Calculated properties

CsBa2Nb3O10 (space group P4/mmm, No. 123) by PBE => formation energy per atom -2.8 eV/atom
K2SrWO5 (space group Imm2, No. 44) by PBEsol => formation energy per atom -2.3 eV/atom
RbNaMoO4 (space group Cc, No. 9) by r2SCANh => formation energy per atom -2.2 eV/atom
TaZn3 (space group Pm-3m), no spin by r2SCAN => formation energy per atom -0.1 eV/atom
MnAg2Hg2 (space group C2/m, No. 12) by r2SCAN => formation energy per atom 0.1 eV/atom
NeK3Sb (space group Pm-3m, No. 221) by r2SCAN => formation energy per atom -0.2 eV/atom
TaNbC2 (space group P63/mmc) by r2SCAN => formation energy per atom -0.7 eV/atom
SrBe4CdAs4 (space group P-3m1, No. 164) by HSE06 => formation energy per atom -0.4 eV/atom
Na2Ni2O4I (space group P-1, No. 2) by r2SCAN => formation energy per atom -1.3 eV/atom
RbPaSe3 (space group Pnma, No. 62) by r2SCAN => formation energy per atom -1.6 eV/atom
Cs4CoO3 (space group Imm2) by r2SCAN => formation energy per atom -1.2 eV/atom
WTeO6 (space group P2_1/c, No. 14) by r2SCAN => formation energy per atom -1.6 eV/atom
Li2FeO3 (space group Cc) by PBE+U => formation energy per atom -1.9 eV/atom
Co2CrAl (space group Fm-3m) by r2SCAN => formation energy per atom -0.2 eV/atom
BaPtF5 (space group P-1, No. 2) by r2SCAN => formation energy per atom -2.7 eV/atom
SrMnSi2O6 (space group C2, No. 5) by r2SCAN+U => formation energy per atom -3.0 eV/atom
EuSb2O4Cl (space group P4/mmm, No. 123) by r2SCAN => formation energy per atom -2.0 eV/atom
ScFe6Sn6 (space group P6/mmm, No. 191) by r2SCAN => formation energy per atom -0.1 eV/atom
Ca2Mn3O8 (space group C2/m, No. 12) by r2SCAN+rVV10 => formation energy per atom -2.6 eV/atom
Gd2Ni17 (space group R-3m) by r2SCAN => formation energy per atom -0.2 eV/atom
Pd3Se2S4 (space group C2/c, No. 15) by r2SCAN => formation energy per atom -0.3 eV/atom
RbLuW2O8 (space group Pbcn, No. 60) by r2SCANh => formation energy per atom -2.7 eV/atom
Mg3V5O8 (space group C222, No. 21) by r2SCAN+U => formation energy per atom -2.5 eV/atom
CuFeSeS (space group C222, No. 21) by r2SCAN => formation energy per atom -0.4 eV/atom